First-principles data

an O vacancy near the monoclinic-HfO2(001)/amorphous-SiO2 interface (1.5 Å into the monoclinic HfO2 from interface 1) was studied in DFT-HSE06 (remark: one site in one model; a lower state of another sort isn't counted; this method missed its lab check), where its defect level (+2/+1) measured from the valence band edge of monoclinic HfO2 equals 3.39 eV.